Calculated properties

GaNb2C (R3m, rhombohedral) by DFT (LDA) => average DOS within approximately ±0.2 eV of the Fermi level 0.378 states/eV per atom, Fermi velocity averaged over the Fermi surface 4.908 10⁵ m/s
Sn3Pu (Pm-3m, cubic) by DFT (LDA) (remark: not the ground state) => average DOS within approximately ±0.2 eV of the Fermi level 1.844 states/eV per atom, Fermi velocity averaged over the Fermi surface 1.806 10⁵ m/s, degree of spin polarisation around E_F 71.64 %, highest spin magnetic moment among all atomic sites 5.007 Bohr magnetons
VSn2Se5S (Cm, monoclinic) by MS-PBEl => average DOS within approximately ±0.2 eV of the Fermi level 0.152 states/eV per atom, degree of spin polarisation around E_F 72.18 %, highest spin magnetic moment among all atomic sites 1.316 Bohr magnetons
α-MoB2 by DFT-HSE06 => average DOS within approximately ±0.2 eV of the Fermi level 0.389 states/eV per atom, Fermi velocity averaged over the Fermi surface 8.001 10⁵ m/s
Mo5Nb2 (I4/mmm, tetragonal), -0.8% uniaxial strain along [110] by DFT-PBEsol => average DOS within approximately ±0.2 eV of the Fermi level 0.534 states/eV per atom, E(ε) − E(0) 0.813 meV per atom, σ (uniaxial, tension positive) -2.095 GPa
AlCuCoTi (F-43m, cubic) by r2SCAN+SOC => average DOS within approximately ±0.2 eV of the Fermi level 0.856 states/eV per atom
Mn4WHf (F-43m, cubic), +3% uniaxial strain along [111] by DFT-r2SCAN (remark: doubtful: the average over energy may be far from the value at the Fermi level itself, and can even change the other way) => average DOS within approximately ±0.2 eV of the Fermi level 1.472 states/eV per atom
Bi3Hg4K (P4/mmm, tetragonal) by DFT (LDA) => average DOS within approximately ±0.2 eV of the Fermi level 0.419 states/eV per atom
rock-salt YTe by PBEsol+SOC => average DOS within approximately ±0.2 eV of the Fermi level 0.554 states/eV per atom, Fermi velocity averaged over the Fermi surface 8.100 10⁵ m/s
beta-MnB by TM => average DOS within approximately ±0.2 eV of the Fermi level 0.464 states/eV per atom, degree of spin polarisation around E_F 31.72 %, highest spin magnetic moment among all atomic sites 1.939 Bohr magnetons
GaCu2AuSc4 (R-3m, rhombohedral) by DFT-HSE06 => average DOS within approximately ±0.2 eV of the Fermi level 0.533 states/eV per atom, Hill-averaged shear modulus G_H 47.75 GPa, aggregate Young's modulus Y (VRH) 122.6 GPa, single-crystal elastic constant C11 169.9 GPa, single-crystal elastic constant C12 63.32 GPa, single-crystal elastic constant C13 49.58 GPa
Bi2Au2Sn (P3m1) by DFT-PBEsol (remark: doubtful: it relaxed to a cell whose proportions differ from the given one's by over 8%) => average DOS within approximately ±0.2 eV of the Fermi level 0.482 states/eV per atom
Ga2CoIr2FeHf2 (P-4m2, tetragonal) by DFT-PBEsol => average DOS within approximately ±0.2 eV of the Fermi level 0.337 states/eV per atom, degree of spin polarisation around E_F -5.92 %, Hill-averaged shear modulus G_H 75.31 GPa, aggregate Young's modulus Y (VRH) 202.1 GPa, single-crystal elastic constant C11 328.9 GPa, single-crystal elastic constant C12 128.2 GPa
Ga4Y (P2_1/m, monoclinic) by v2-sregTM => average DOS within approximately ±0.2 eV of the Fermi level 0.254 states/eV per atom
Ti3MoRu3Co (P4mm), +2% biaxial strain in the (100) plane by DFT-r2SCAN => average DOS within approximately ±0.2 eV of the Fermi level 0.447 states/eV per atom, degree of spin polarisation around E_F 2.91 %, highest spin magnetic moment among all atomic sites 1.699 Bohr magnetons
Ir4MoTi3 (R-3m, rhombohedral) by TM => average DOS within approximately ±0.2 eV of the Fermi level 0.736 states/eV per atom
CoPdO2 delafossite by PBEsol+U => average DOS within approximately ±0.2 eV of the Fermi level 0.123 states/eV per atom
MnZr3Sc3Sb2 (P-62m, hexagonal), at 3 GPa by vdW-DF2 => average DOS within approximately ±0.2 eV of the Fermi level 1.280 states/eV per atom
AlAu6La2 (P-3m1, trigonal), +1.6% uniaxial strain along [0001] by DFT (LDA) => average DOS within approximately ±0.2 eV of the Fermi level 0.452 states/eV per atom
PtZrVTe6 (Cm) by r2SCAN+rVV10 (remark: doubtful) => average DOS within approximately ±0.2 eV of the Fermi level 0.422 states/eV per atom, degree of spin polarisation around E_F 41.23 %
Rb3ReH6 (Fm-3m), on the lattice of Cs3ReH6 by SCAN+rVV10 => average DOS within approximately ±0.2 eV of the Fermi level 0.623 states/eV per atom, degree of spin polarisation around E_F -100 %, highest spin magnetic moment among all atomic sites 1.895 Bohr magnetons
La3Ru2Sn3 (C2/m) by DFT-r2SCAN => average DOS within approximately ±0.2 eV of the Fermi level 0.549 states/eV per atom, Hill-averaged shear modulus G_H 33.94 GPa, aggregate Young's modulus Y (VRH) 87.51 GPa, ν_VRH 0.289, isotropic aggregate V_P 3.839 km s⁻¹, speed of sound (shear waves, polycrystal) 2.091 km s⁻¹
HfTe2 (P6_3mc, hexagonal) by DFT (LDA) => average DOS within approximately ±0.2 eV of the Fermi level 0.283 states/eV per atom
Zr2MgN (Cmcm) by N12 => average DOS within approximately ±0.2 eV of the Fermi level 0.521 states/eV per atom